Within r²SCAN+rVV10, Sr2Bi2S5 (#164) is found to have an energy of formation of -1.31 eV/atom.
In6WO12 (#148) was studied in HSE, where its energy of formation equals -1.72 eV/atom.
CdZn3S4 (P-43m) was studied in HSE06+D3, where its energy of formation equals -0.89 eV/atom.
TiCu3Zn (#63) was studied in r²SCAN, where its energy of formation equals -0.13 eV/atom.
Within r²SCAN, Mn5FeCo4 (#123) is found to have an energy of formation of -0.06 eV/atom.
Cr4SiS8 (#216) was studied in r²SCAN+U, where its energy of formation equals -0.81 eV/atom.
Within HSE, K2Pt(CN)4 (#56) is found to have an energy of formation of -0.22 eV/atom.
LaNb3O9 (C2/m) was studied in r²SCAN+rVV10, where its energy of formation equals -3.15 eV/atom.